Simulation summary

compound & case & method & remark & result \\
\hline
Si-substituted InP (F-43m, 3.12% Si occupancy on the In site, 6.1×10²⁰ cm⁻³) & periodic impurity array (q = 0), undoped r2SCAN+rVV10 latt. params., w/o SOC & LAK on r2SCAN geometries & not checked against measurements & ε_F − ε_c for rigid undoped-host bands at matched electron concentration 0.819 eV; density of states at the Fermi energy for a rigid-band model of the pristine host with equal electron density 5.2e+21 per eV per cm³ \\
InGaZnO4 in the R3m structure with 25% Sn occupancy of the In positions (dopant density 3.1×10²¹ cm⁻³) & Ga/Zn layer-ordered crystal, periodic neutral dopants, pristine r2SCAN cell, no SOC & TASK on r2SCAN geometries & not checked against measurements & Fermi level position above the CBM (pristine host, same electron density, compensating jellium) 1.933 eV \\
arsenic-doped SnO2 (space group P42/mnm) with 4.17% of the tin substituted (1.1×10²¹ dopant atoms/cm³) & regularly spaced neutral dopants, constrained to the pristine r2SCAN cell, no SO coupling & LAK on r2SCAN geometries & not checked against measurements & ε_F − ε_c for rigid undoped-host bands at matched electron concentration 1.250 eV; density of states at the Fermi energy for a rigid-band model of the pristine host with equal electron density 1.8e+21 per eV per cm³ \\
chlorine-doped SnO2 (space group P42/mnm) with 2.08% of the oxygen substituted (1.1×10²¹ dopant atoms/cm³) & neutral dopant superlattice, r2SCAN cell parameters of the undoped host, mm2 (C_2v) symmetry at the dopant, SOC excluded & LAK on r2SCAN geometries & not checked against measurements; another form is close in energy, and other methods may prefer it & Fermi level position above the CBM 1.242 eV \\
InGaZnO4 in the R3m structure with 25% Ta occupancy of the In positions (dopant density 3.1×10²¹ cm⁻³) & Ga/Zn layer-ordered crystal, periodic neutral dopants, pristine r2SCAN cell, no SOC & LAK on r2SCAN geometries & not checked against measurements & Fermi level position above the CBM (pristine host, same electron density, compensating jellium) 1.961 eV \\
InGaZnO4 (space group R3m) with 6.25% Hf substitution on the In sublattice (7.7×10²⁰ cm⁻³) & crystal with Ga and Zn in separate layers, periodic array of neutral dopants, at the undoped r2SCAN lattice, site symmetry 3m, no spin-orbit coupling & r²SCAN & not checked against measurements; another form is close in energy, and other methods may prefer it & Fermi level position above the CBM 0.977 eV \\
ZnO (P63mc) with I on 2.78% of the O sites (1.2×10²¹ cm⁻³) & periodic array of neutral dopants, at the undoped r2SCAN lattice, no spin-orbit coupling & HSE06 on r2SCAN geometries & not checked against measurements & Fermi level position above the CBM (pristine host, same electron density, compensating jellium) 1.214 eV \\
GaN in the P63mc structure containing 6.1×10²⁰ oxygen impurities per cubic centimeter on 1.39% of the nitrogen lattice positions & regularly spaced neutral dopants, constrained to the pristine r2SCAN cell, no SO coupling & TASK on r2SCAN geometries & not checked against measurements & Fermi level position above the CBM 0.925 eV \\
S-substituted InP (F-43m, 3.12% S occupancy on the P site, 6.1×10²⁰ cm⁻³) & periodic impurity array (q = 0), undoped r2SCAN+rVV10 latt. params., w/o SOC & TASK on r2SCAN geometries & not checked against measurements; the sampled k-points may miss some valleys & Fermi level position above the CBM (pristine host, same electron density, compensating jellium) 0.738 eV \\
InGaZnO4 in the R3m structure with 25% La occupancy of the Zn positions (dopant density 3.1×10²¹ cm⁻³) & Ga/Zn layer-ordered crystal, periodic neutral dopants, pristine r2SCAN cell, no SOC & r²SCAN & not checked against measurements & ε_F − ε_c for rigid undoped-host bands at matched electron concentration 1.979 eV; density of states at the Fermi energy for a rigid-band model of the pristine host with equal electron density 3.4e+21 per eV per cm³ \\
antimony-doped SnO2 (space group P42/mnm) with 4.17% of the tin substituted (1.1×10²¹ dopant atoms/cm³) & regularly spaced neutral dopants, constrained to the pristine r2SCAN cell, no SO coupling & HSE06 on r2SCAN geometries & not checked against measurements & ε_F − ε_c for rigid undoped-host bands at matched electron concentration 1.317 eV; density of states at the Fermi energy for a rigid-band model of the pristine host with equal electron density 1.7e+21 per eV per cm³ \\
ZnO (P63mc) with Ge on 1.39% of the Zn sites (5.9×10²⁰ cm⁻³) & periodic array of neutral dopants, at the undoped r2SCAN lattice, no spin-orbit coupling & LAK on r2SCAN geometries & not checked against measurements & ε_F − ε_c for rigid undoped-host bands at matched electron concentration 1.181 eV; density of states at the Fermi energy for a rigid-band model of the pristine host with equal electron density 2e+21 per eV per cm³ \\
InGaZnO4 (space group R3m) with 1.56% H substitution on the O sublattice (7.7×10²⁰ cm⁻³) & crystal with Ga and Zn in separate layers, periodic array of neutral dopants, site beside 1 Ga and 3 Zn, at the undoped r2SCAN lattice, no spin-orbit coupling & LAK on r2SCAN geometries & not checked against measurements & Fermi level position above the CBM (pristine host, same electron density, compensating jellium) 0.973 eV \\
InGaZnO4 (space group R3m) with 4% Al substitution on the Zn sublattice (4.9×10²⁰ cm⁻³) & Ga/Zn layer-ordered crystal, periodic neutral dopants, pristine r2SCAN cell, no SOC & r²SCAN & not checked against measurements & Fermi level position above the CBM 0.785 eV \\
Si-substituted InAs (F-43m, 1.56% Si occupancy on the In site, 2.8×10²⁰ cm⁻³) & periodic impurity array (q = 0), undoped r2SCAN+rVV10 latt. params., w/o SOC & TASK on r2SCAN geometries & not checked against measurements & ε_F − ε_c for rigid undoped-host bands at matched electron concentration 1.131 eV; density of states at the Fermi energy for a rigid-band model of the pristine host with equal electron density 1.2e+21 per eV per cm³ \\
SiGe (F-43m) with P on 6.25% of the Si sites (1.5×10²¹ cm⁻³) & ordered alloy, periodic array of neutral dopants, at the undoped r2SCAN lattice, no spin-orbit coupling & r²SCAN & not checked against measurements; the sampled k-points may miss some valleys & Fermi level position above the CBM (pristine host, same electron density, compensating jellium) 0.361 eV \\